Calculated properties

Formula  Symmetry  Case  Functional  Remark  Result
Co4Ni3Cu  Pmmm  at 6 GPa  LDA  -  longest distance from Cu to its first shell of neighbours 2.437 Å; change in volume -2.272 %
Cu3AsS4  Pmn2_1  under biaxial strain of +1.5% in the (001) plane  PBEsol  -  longest distance from Cu to its first shell of neighbours 2.299 Å; strain normal to the (001) plane -0.866 %
Ni2CuSn  Ama2  under biaxial strain of +1% in the (001) plane  PBEsol  -  longest distance from Cu to its first shell of neighbours 2.814 Å; strain normal to the (001) plane -0.973 %
Ni3AuCu2Sn2  Pm  under biaxial strain of +2.4% in the (001) plane  PBEsol  doubtful  longest distance from Cu to its first shell of neighbours 2.962 Å
CuCoNi2Al4  Pmmm  uniaxially strained by -1% along [010]  PBEsol  -  longest distance from Cu to its first shell of neighbours 2.521 Å; mean transverse strain 0.404 %
ordered Cu3Sn0.5Si0.5  Pmm2  uniaxially strained by +1.2% along [010]  PBEsol  -  longest distance from Cu to its first shell of neighbours 3.039 Å; mean transverse strain -0.422 %
CoCu  C2/m  uniaxially strained by -0.8% along [100]  PBE  -  longest distance from Cu to its first shell of neighbours 2.675 Å; mean transverse strain 0.325 %
AuCuSn2  Pnnm  uniaxially strained by +2% along [010]  r2SCAN  -  longest distance from Cu to its first shell of neighbours 2.887 Å
Re2FeCu  Pmm2  uniaxially strained by -3.6% along [001]  PBE  -  longest distance from Cu to its first shell of neighbours 2.730 Å; mean transverse strain 1.242 %
PdAu4Cu3Sn4  C2/m  uniaxially strained by -3.6% along [001]  r2SCAN  -  longest distance from Cu to its first shell of neighbours 2.934 Å; mean transverse strain 1.139 %
Cu2FeSn  Amm2  pressure: 2 GPa  PBE  -  longest distance from Cu to its first shell of neighbours 2.948 Å; change in volume -1.731 %
beta-cupric pyrophosphate  -  under biaxial strain of -0.5% in the (100) plane  PBEsol  not the ground state  longest distance from Cu to its first shell of neighbours 1.973 Å; strain normal to the (100) plane 0.368 %